ωB97M-V/SMD//B3LYP-D4 with no outer waters and a literature proton hydration energy run on the aqueous equilibrium [Ce(C2H4O2)(OH)(H2O)7]³⁺ ⇌ [Ce(C2H3O2)(OH)(H2O)6]²⁺ + H2O + H⁺, ligand, in any protonation state: acetate (remark: this method missed its lab check; the method's mean absolute error on like measurements is 4.1 log units) finished: dissociation constant (pKa, 25 °C) = -8.7, standard reaction free energy ΔG° at 25 °C = -49.9 kJ/mol
ωB97M-V/SMD//B3LYP-D4 with no outer waters and a literature proton hydration energy run on aqueous equilibrium [Ca(C2H4NO2)(H2O)5]⁺ + H2O ⇌ [Ca(C2H4NO2)(OH)(H2O)5] + H⁺, ligand, in any protonation state: glycinate (remark: this method missed its lab check; the method's mean absolute error on like measurements is 4.1 log units) finished: dissociation constant (pKa, 25 °C) = 16.5, standard reaction free energy ΔG° at 25 °C = 94.0 kJ/mol
PBE0-D3(BJ)/SMD//B3LYP-D4 with no outer waters and a literature proton hydration energy run on ionization of [Fe(C2H6O7P2)(H2O)4] in water to its conjugate base [Fe(C2H5O7P2)(H2O)4]⁻ and H⁺, ligand, in any protonation state: 1-hydroxyethane-1,1-diphosphonate (remark: the same calculation in ωB97M-V/SMD missed its lab check; the method's mean absolute error on like measurements is 4.1 log units) finished: dissociation constant (pKa, 25 °C) = 7.2
DLPNO-CCSD(T)/CBS//B3LYP-D4 plus ωB97M-V/SMD solvation with no outer waters and a literature proton hydration energy run on aqueous dissociation ([Co(C3H3O4)(H2O)5]^2+ = [Co(C3H2O4)(H2O)4]^+ + H2O + H^+), ligand, in any protonation state: malonate (remark: the same calculation in ωB97M-V/SMD missed its lab check; the method's mean absolute error on like measurements is 4.4 log units) finished: dissociation constant (pKa, 25 °C) = -9.2
ωB97M-V/SMD//B3LYP-D4 with no outer waters and a literature proton hydration energy run on aqueous equilibrium [Ca(C2H5O7P2)(H2O)6]⁻ ⇌ [Ca(C2H4O7P2)(H2O)5]²⁻ + H2O + H⁺, ligand, in any protonation state: 1-hydroxyethane-1,1-diphosphonate (remark: this method missed its lab check; the method's mean absolute error on like measurements is 4.1 log units) finished: dissociation constant (pKa, 25 °C) = 9.2, standard reaction free energy ΔG° at 25 °C = 52.8 kJ/mol
ωB97M-V/SMD//B3LYP-D4 with 12 explicit outer waters run on the aqueous equilibrium [Mn(C6H6O7)(H2O)3] + H2O ⇌ [Mn(C6H5O7)(H2O)4]⁻ + H⁺, ligand, in any protonation state: citrate (remark: this method missed its lab check; the method's mean absolute error on like measurements is 1.6 log units) finished: dissociation constant (pKa, 25 °C) = 2.6, standard reaction free energy ΔG° at 25 °C = 14.8 kJ/mol
r²SCAN-D4/SMD//B3LYP-D4 with no outer waters and a literature proton hydration energy run on the aqueous equilibrium [Pb(H2PO4)(H2O)4]⁺ ⇌ [Pb(HPO4)(H2O)4] + H⁺, ligand, in any protonation state: phosphate (remark: the same calculation in ωB97M-V/SMD missed its lab check; the method's mean absolute error on like measurements is 4.0 log units) finished: dissociation constant (pKa, 25 °C) = 3.8
r²SCAN-D4/SMD//B3LYP-D4 with no outer waters and a literature proton hydration energy run on the aqueous equilibrium [As(C4H4O6)(OH)] ⇌ [As(C4H3O6)(OH)]⁻ + H⁺, ligand, in any protonation state: L-tartrate (remark: the same calculation in ωB97M-V/SMD missed its lab check; the method's mean absolute error on like measurements is 4.0 log units) finished: dissociation constant (pKa, 25 °C) = 2.1
LC-ωPBE-D3(BJ)/SMD//B3LYP-D4 with no outer waters and a literature proton hydration energy run on the aqueous equilibrium [Ru(C3H2O4)(H2O)4] + H2O ⇌ [Ru(C3H2O4)(OH)(H2O)4]⁻ + H⁺, ligand, in any protonation state: malonate (remark: the same calculation in ωB97M-V/SMD missed its lab check; the method's mean absolute error on like measurements is 4.1 log units) finished: dissociation constant (pKa, 25 °C) = 19.3
r²SCAN-D4/SMD//B3LYP-D4 with 12 explicit outer waters run on reaction [Cu(C3H4N2)2(H2O)3]²⁺ ⇌ [Cu(C3H4N2)2(OH)(H2O)2]⁺ + H⁺ in aqueous solution, ligand, in any protonation state: imidazole (remark: the same calculation in ωB97M-V/SMD missed its lab check; the method's mean absolute error on like measurements is 2.6 log units) finished: dissociation constant (pKa, 25 °C) = 5.2
DLPNO-CCSD(T)/CBS//B3LYP-D4 plus ωB97M-V/SMD solvation with no outer waters and a literature proton hydration energy run on the aqueous equilibrium [Ru(C2H3O2)(H2O)5]⁺ ⇌ [Ru(C2H3O2)(OH)(H2O)4] + H⁺, ligand, in any protonation state: acetate (remark: the same calculation in ωB97M-V/SMD missed its lab check; the method's mean absolute error on like measurements is 4.4 log units) finished: dissociation constant (pKa, 25 °C) = 12.3
r²SCAN-D4/SMD//B3LYP-D4 with no outer waters and a literature proton hydration energy run on reaction [Pb(HSO4)(H2O)5]⁺ ⇌ [Pb(SO4)(H2O)3] + 2 H2O + H⁺ in aqueous solution, ligand, in any protonation state: sulfate (remark: the same calculation in ωB97M-V/SMD missed its lab check; the method's mean absolute error on like measurements is 4.0 log units) finished: dissociation constant (pKa, 25 °C) = -3.3
PBE0-D3(BJ)/SMD//B3LYP-D4 with no outer waters and a literature proton hydration energy run on reaction [Ba(C2O4)(H2O)8](aq) ⇌ [Ba(C2O4)(OH)(H2O)6]⁻(aq) + H2O + H⁺(aq), ligand, in any protonation state: oxalate (remark: the same calculation in ωB97M-V/SMD missed its lab check; the method's mean absolute error on like measurements is 4.1 log units) finished: dissociation constant (pKa, 25 °C) = 17.6
DLPNO-CCSD(T)/CBS//B3LYP-D4 plus ωB97M-V/SMD solvation with no outer waters and a literature proton hydration energy run on ionization equilibrium [Cd(C2HO4)(H2O)5]⁺ ⇌ H⁺ + [Cd(C2O4)(H2O)4] + H2O in aqueous media, ligand, in any protonation state: oxalate (remark: the same calculation in ωB97M-V/SMD missed its lab check; the method's mean absolute error on like measurements is 4.4 log units) finished: dissociation constant (pKa, 25 °C) = 0.3
PBE0-D3(BJ)/SMD//B3LYP-D4 with no outer waters and a literature proton hydration energy run on the aqueous equilibrium [Bi(NH2OH)(H2O)7]³⁺ ⇌ [Bi(NH2OH)(OH)(H2O)6]²⁺ + H⁺, ligand, in any protonation state: hydroxylamine (remark: the same calculation in ωB97M-V/SMD missed its lab check; the method's mean absolute error on like measurements is 4.1 log units) finished: dissociation constant (pKa, 25 °C) = 1.7
ωB97M-V/C-PCM//B3LYP-D4 with no outer waters and a literature proton hydration energy run on the aqueous equilibrium [La(C3H2O4)(H2O)8]⁺ ⇌ [La(C3H2O4)(OH)(H2O)6] + H2O + H⁺, ligand, in any protonation state: malonate (remark: the same calculation in ωB97M-V/SMD missed its lab check) finished: dissociation constant (pKa, 25 °C) = 9.2
ωB97M-V/SMD//B3LYP-D4 with 12 explicit outer waters run on ionization equilibrium [La(HO2)2(H2O)5]⁺ ⇌ H⁺ + [La(HO2)2(OH)(H2O)3] + H2O in aqueous media, ligand, in any protonation state: peroxide (remark: this method missed its lab check; the method's mean absolute error on like measurements is 1.6 log units) finished: dissociation constant (pKa, 25 °C) = 12.6, standard reaction free energy ΔG° at 25 °C = 71.7 kJ/mol
LC-ωPBE-D3(BJ)/SMD//B3LYP-D4 with no outer waters and a literature proton hydration energy run on dissociation of [AsO2(H3SiO4)(OH)]⁻ into [AsO3(H3SiO4)]²⁻ and H⁺ in water, ligand, in any protonation state: silicate (remark: the same calculation in ωB97M-V/SMD missed its lab check; the method's mean absolute error on like measurements is 4.1 log units) finished: dissociation constant (pKa, 25 °C) = 13.5
ωB97M-V/SMD//B3LYP-D4 with no outer waters and a literature proton hydration energy run on acid ionization of [Ru(C3H4N2)2(H2O)4]³⁺ in water to H⁺ and the conjugate base [Ru(C3H4N2)2(OH)(H2O)3]²⁺, ligand, in any protonation state: pyrazole (remark: this method missed its lab check; the method's mean absolute error on like measurements is 4.1 log units) finished: dissociation constant (pKa, 25 °C) = -6.7, standard reaction free energy ΔG° at 25 °C = -38.3 kJ/mol
ωB97M-V/SMD//B3LYP-D4 with 12 explicit outer waters run on the aqueous equilibrium [Co(C6H6O7)(H2O)3]⁺ ⇌ [Co(C6H5O7)(H2O)3] + H⁺, ligand, in any protonation state: citrate (remark: this method missed its lab check; the method's mean absolute error on like measurements is 1.6 log units; a species may have a lower form) finished: dissociation constant (pKa, 25 °C) = 0.1, standard reaction free energy ΔG° at 25 °C = 0.5 kJ/mol